Simulation summary

Q: What does LDA give for TiSi₂C₃ in No. 119 (+1.5% strain along [001], no Poisson relaxation)?
A: The theoretical lowest direct bandgap is 0.807 eV.

Q: What does LDA give for TlPF6 in R-3m (+1.6% biaxial strain in the (0001) plane, other dimensions held)?
A: The ΔE vs. the undeformed cell is 1.228 meV atom⁻¹ and the ⟨σ∥⟩ (tension positive) is 1.072 GPa.

Task: estimate the SevenNet-0 (machine-learned potential) result for Ba3BeN2O in P4/mmm.
Answer: C44 6.38 GPa and ν (Hill average) 0.387

Q: What does MACE-MPA-0 (machine-learned potential) give for ScCdAu4 in F-43m (remark: without LO-TO splitting)?
A: The highest Γ-point phonon frequency is 213 1/cm.

Q: What does LDA give for Zr₂TiCu in No. 123?
A: The atomic volume is 17.5 Å³ per atom.

Task: estimate the PBEsol result for Mn₂W in No. 12.
Answer: DOS within ~0.2 eV of EF 1.106 states/eV per atom, DOS spin polarization near EF 45.96 %, Voigt–Reuss–Hill shear modulus 87.41 GPa, Young's modulus (Voigt–Reuss–Hill average) 235.3 GPa, maximum spin magnetic moment on a single atom 1.815 μ_B and ν (Hill average) 0.346

Task: estimate the MS-B86bl result for Ti₂PdSi₂ in No. 127.
Answer: atomic volume 14.8 Å³ per atom

Q: What does r2SCAN+rVV10 give for SrIn₂I₄ in No. 12 (-1.6% equibiaxial strain in (010))?
A: The lowest zone-centre optic mode frequency (negative when imaginary) is 25.54 1/cm.